formula & space group & system & functional & remark & result \\
\hline
cesium bismuth fluoride CsBiF4 & R-3m & applied [0001]–[1-100] shear of +1.5% & PET-OMAD-S (machine-learned potential) & - & energy difference ΔE with respect to the unstrained lattice 0.248 meV/atom; tangential stress 0.272 GPa \\
Al-Cu compound Al2Cu & I4/mmm & uniaxial strain ε = +2% along [100] & PBE & doubtful & energy difference ΔE with respect to the unstrained lattice 2.203 meV/atom \\
SnGe4SSe4 & C2/m & biaxially strained by +1.5% in the (001) plane & PBEsol & - & energy difference ΔE with respect to the unstrained lattice 3.862 meV/atom; average in-plane stress (tensile positive) 1.926 GPa \\
cobalt nickel silicide Co3NiSi8 & R-3m & +2% biaxial strain parallel to (10-10), zero out-of-plane strain & PET-OMat-S (machine-learned potential) & - & energy difference ΔE with respect to the unstrained lattice 9.646 meV/atom; average in-plane stress (tensile positive) 5.590 GPa \\
cubic CsPbF3 & Pm-3m & -1% uniaxial strain along [001] & PBEsol & - & energy difference ΔE with respect to the unstrained lattice 0.139 meV/atom; uniaxial stress (tension positive) -1.028 GPa \\
PbZrO3 (lead zirconium oxide) & P4mm & biaxially strained by +0.75% in the (001) plane & PBEsol & - & energy difference ΔE with respect to the unstrained lattice 1.041 meV/atom; average in-plane stress (tensile positive) 1.661 GPa \\
NaAgCl2 & P4/mmm & +1.6% biaxial strain in the (110) plane & PBE & - & energy difference ΔE with respect to the unstrained lattice 1.834 meV/atom; average in-plane stress (tensile positive) 0.769 GPa \\
ordered Ge1.5Si1.5N4 & Imm2 & biaxially strained by -2.25% in the (001) plane & PBEsol & doubtful & energy difference ΔE with respect to the unstrained lattice 15.95 meV/atom \\
magnesium zinc aluminum nitride Mg3Zn3Al4N8 & C2 & uniaxial strain ε = -3% along [010] & r2SCAN & - & energy difference ΔE with respect to the unstrained lattice 6.682 meV/atom; uniaxial stress (tension positive) -6.366 GPa \\
Fe-Pt-Ni compound Fe6PtNi & P4/mmm & biaxially strained by -1.5% in the (110) plane & MACE-MPA-0 (machine-learned potential) & - & energy difference ΔE with respect to the unstrained lattice 2.863 meV/atom; average in-plane stress (tensile positive) -2.273 GPa \\
ordered Hf0.5Zr0.5Se2 & - & free-standing 2D crystal, uniaxial strain of -1.2% in the sheet plane, transverse to the shortest primitive vector & MACE-MPA-0+D3(BJ) (machine-learned potential) & - & energy difference ΔE with respect to the unstrained lattice 1.242 meV/atom; uniaxial stress (tension positive) -0.813 N/m \\
Si5C3Ge2 & I-4m2 & biaxially strained by -1.5% in the (001) plane & SevenNet-0 (machine-learned potential) & doubtful: it relaxed to a cell whose proportions differ from the given one's by over 8% & energy difference ΔE with respect to the unstrained lattice 2.983 meV/atom; average in-plane stress (tensile positive) -2.225 GPa \\
MgBrI & P3m1 & uniaxial strain ε = -1.6% along [11-20] & LDA & - & energy difference ΔE with respect to the unstrained lattice 1.306 meV/atom; uniaxial stress (tension positive) -0.872 GPa \\
scandium manganese antimonide ScMn2Sb2 & P-3m1 & biaxially strained by +1.2% in the (0001) plane & MACE-MPA-0 (machine-learned potential) & - & energy difference ΔE with respect to the unstrained lattice 1.233 meV/atom; average in-plane stress (tensile positive) 0.649 GPa \\
Mg2AsO5 & Pnnm & uniaxial strain ε = -1% along [010] & SevenNet-0 (machine-learned potential) & - & energy difference ΔE with respect to the unstrained lattice 0.320 meV/atom; uniaxial stress (tension positive) -0.747 GPa \\
TaTiCo6Al4 & Pmm2 & -1% biaxial strain in the (001) plane & PET-OMat-S (machine-learned potential) & - & energy difference ΔE with respect to the unstrained lattice 1.371 meV/atom; average in-plane stress (tensile positive) -1.745 GPa \\